Simulation summary

first transition state in the aqueous cleavage of the Ge-Si bond of Ge(OH)2-Si on an edge of a ten-atom cage cut from silicon and capped with H, as on a (100) face, with Si elsewhere (a cluster model of SiGe) by HF, 3 further explicit waters, etchant at 1 mol/L, associative path; at this point: Ge-F forms
functional: B3LYP-D4/C-PCM
r(Ge–Si_leaving): 2.399 angstrom
magnitude of the imaginary vibrational frequency: 87 1/cm
internuclear distance of the nascent Ge–F bond: 2.516 angstrom
∠(incoming group···central atom–leaving group): 80 degrees

the third transition state in the aqueous oxidation of the Ge-Si bond of Ge(SiH3)(OH)2-SiH3 (a cluster model of SiGe) by HO2⁻, 2 further explicit waters, etchant at 1 mol/L, multistep oxidation; at this point: Ge-O forms and O-O breaks
functional: B3LYP-D4/C-PCM
r(Ge–Si_leaving): 2.826 angstrom
magnitude of the imaginary vibrational frequency: 246 1/cm
internuclear distance of the nascent Ge–O bond: 2.593 angstrom
∠(incoming group···central atom–leaving group): 37 degrees

second transition state in the aqueous cleavage of the Ge-Si bond of Ge(OH)2-Si on an edge of a ten-atom cage cut from silicon and capped with H, as on a (100) face, with Si elsewhere (a cluster model of SiGe) by water, 3 further explicit waters, in pure water, direct path with no adduct; at this point: H transfer
functional: B3LYP-D4/C-PCM
r(Ge–Si_leaving): 5.671 angstrom
magnitude of the imaginary vibrational frequency: 778 1/cm

the intermediate in the aqueous oxidation of the Ge-Si bond of Ge(SiH3)3-SiH3 (a cluster model of SiGe) by H2O2 with F⁻, 3 further explicit waters, etchant at 1 mol/L, its parts already together, multistep oxidation; at this point: with the bond whole
functional: B3LYP-D4/C-PCM
r(Ge–Si_leaving): 2.606 angstrom

intermediate formed during F⁻-induced Ge–Si scission of the SiGe model cluster GeH2F-SiH3 in water, 3 further explicit waters, etchant at 1 mol/L, direct path with no adduct; at this point: with the bond broken and a new group on the center
functional: B3LYP-D4/C-PCM
r(Ge–Si_leaving): 4.594 angstrom
new Ge–O bond length: 2.119 angstrom
new bond–leaving group bond angle: 40 degrees

second intermediate in the aqueous oxidation of the Ge-Si bond of Ge(SiH3)(OH)2-SiH3 (a cluster model of SiGe) by H2O2, no further explicit waters, etchant at 1 mol/L, multistep oxidation; at this point: with the bond whole
functional: B3LYP-D4/C-PCM
r(Ge–Si_leaving): 2.445 angstrom